Computed values

Si(110) with a single hydrogen atom chemisorbed on each first-layer silicon atom, etch step (*Si)(*SiH)2SiH + H2O(g) → (*Si)(*SiH)SiH(OH) + *SiH2 (H2O breaking the Si-Si chain bond), 1.25 nm² supercell by rev-vdW-DF2//r²SCAN+rVV10 (remark: r2SCAN+rVV10 missed its lab check on barriers) -> activation barrier (from the adsorbed state) 1.76 eV, transition-state energy (relative to the separated reactants) 1.63 eV, reverse barrier 1.37 eV, overall barrier (largest rise from any state to a later one) 1.76 eV
Si0.5Ge0.5(100)-(2×1), with one H on each dimer atom, etch step (*Ge)(*GeH)(*Si)SiH + HF(g) → (*Ge)(*GeH)SiHF + *SiH (HF breaking the Si-Si back bond), at the Si that starts bonded to H at 1.49, Si at 2.36, Ge at 2.40 and Ge at 2.45 Å, whose 2.36 Å bond breaks, 1.22 nm² cell by rev-vdW-DF2//r²SCAN+rVV10 (remark: r2SCAN+rVV10 missed its lab check on barriers; one random arrangement of the alloy) -> activation barrier (from the adsorbed state) 1.50 eV, transition-state energy (relative to the separated reactants) 1.29 eV, reverse barrier 1.82 eV, overall barrier (largest rise from any state to a later one) 1.50 eV
a-Si3N4 with 4.3 NH2/nm² and 4.3 NH/nm², reaction N-H* + Si(nPr)(OMe)3 → N-Si(nPr)(OMe)2* + MeOH (Si(nPr)(OMe)3 = trimethoxy(propyl)silane), 1.16 nm² surface unit cell by optB88-vdW//r²SCAN+rVV10 (remark: r2SCAN+rVV10 missed its lab check on barriers; its edge-sharing tetrahedra may be unusually reactive; one patch of a glass that a learned potential made; the slab has a lower form) -> activation barrier (from the adsorbed state) 1.34 eV, transition-state energy (relative to the separated reactants) 0.24 eV
methylated silica glass (SiCOH) with equal numbers of methyl groups and Si atoms (simulation cell Si22C22O33H66), reaction Si-O + HBr → Si-Br + H-O of one molecule with one Si-O bond, at the bond with the lowest-energy activated complex found by PBE0-D3(BJ) on r²SCAN+rVV10 geometries (remark: barely checked against measurements; the glass is a bond-switching model; probably about 0.2 eV too low, to judge by coupled cluster on molecules) -> activation barrier (from the molecule's lowest state beside the bond) 1.23 eV
fluorinated α-Al2O3(0001), with 5.1 terminal F and 5.1 bridging F per nm², etch step *AlF2 + HF(g) → *AlF2-F + H (on 1 O) (HF splitting its H-F bond), 1.37 nm² cell by rev-vdW-DF2//r²SCAN+rVV10 (remark: not checked against measurements; a higher saddle may lie on the way) -> activation barrier (from the adsorbed state) 0.65 eV, transition-state energy (relative to the separated reactants) -0.10 eV
otherwise clean Ge(001)-(2×1) surface, reaction PH2* → PH* + H* (decomposition of an adsorbed fragment; the group's H moves to a surface Ge atom that is bonded to its site, and its P atom bonds to a surface Ge atom that is bonded to its site) at neighbouring atoms of two dimers in one row (Ge-PH2 and Ge-H), surface cell area 2.56 nm² by rev-vdW-DF2//r²SCAN+rVV10 (remark: r2SCAN+rVV10 missed its lab check on barriers) -> activation barrier 0.79 eV, reverse barrier 0.80 eV
GaN(0001) with a mixed termination of 75% Ga–OH and 25% Ga–H2O, etch step *Ga + *OH + HCl(g) → *Ga-Cl + H2O(g) (HCl turning OH into H2O), surface unit cell of 1.05 nm² by HSE06-D3(BJ)//r²SCAN+rVV10 (remark: not checked against measurements; a higher saddle may lie on the way; other bonds change too; the polar slab has an unscreened field; the saddle covers only a later part of the step; the saddle may be that of another motion; the surface is metastable, as it has a lower form) -> activation barrier (from the start of the path) 0.09 eV, transition-state energy (relative to the separated reactants) -0.57 eV
bare In0.5Ga0.5As(110), etch step HCl(g) → Cl (on 1 Ga) + H (on 1 As) (HCl splitting its H-Cl bond, starting over Ga and As), 1.46 nm² cell by r²SCAN+rVV10 (remark: not checked against measurements; no saddle was found; the alloy is an ordered stand-in; the barrier from the intact adsorbed state is unknown) -> activation barrier (from the start of the path) 0.00 eV
clean tungsten (110) surface, reaction Ru(dmpd)2 → C14H21Ru* + H* (by C-H scission; Ru(dmpd)2 = bis(2,4-dimethylpentadienyl)ruthenium), 1.13 nm² surface unit cell by r²SCAN+rVV10 (remark: this method missed its lab check on barriers; crowded by its periodic images; the adsorbed molecule has a nearly broken bond) -> activation barrier (from the adsorbed state) 0.41 eV
a-SiO2 (4.1 OH/nm²), reaction hexyne → C6H10(HO)* (in which the surface's Si-O bond parts, with what it took from the surface in brackets; hexyne = 3-hexyne), 1.45 nm² surface unit cell by rev-vdW-DF2//r²SCAN+rVV10 (remark: r2SCAN+rVV10 missed its lab check on barriers; one patch of a glass that a learned potential made; the slab has a lower form) -> activation barrier (from the adsorbed state) 1.96 eV, transition-state energy (relative to the separated reactants) 1.14 eV
a-HfO2 (6.7 OH/nm²), reaction CF3C2H4SH → C3H4F3S* + H* (by S-H scission), 1.19 nm² surface unit cell by ωB97M-V//r²SCAN+rVV10 (remark: r2SCAN+rVV10 missed its lab check on barriers; one patch of a glass that a learned potential made) -> activation barrier (from the adsorbed state) 0.26 eV, transition-state energy (relative to the separated reactants) -0.91 eV
Si2N2O (amorphous, surface groups per nm²: 1.7 NH2, 3.4 OH, 3.4 NH), etch step (*NH)(*O)SiF2 + HF(g) + H2O(g) → (*O)SiF3···*NH2 + H2O(g) (HF adding across the Si-N back bond, with H2O as the proton's relay; once the site has reacted with 1 HF), Si–F = 1.58/1.60 Å, Si–O = 1.62 Å and Si–N = 1.68 Å at the reacting Si before the step, 1.18 nm² supercell by RPBE//r²SCAN+rVV10 (remark: r2SCAN+rVV10 missed its lab check on barriers; a lower path may exist; its edge-sharing tetrahedra may be unusually reactive; one patch of a glass that a learned potential made; one site of one small amorphous model; the surface is metastable, as it has a lower form) -> activation barrier (from the adsorbed state) 1.48 eV, transition-state energy (relative to the separated reactants) 0.94 eV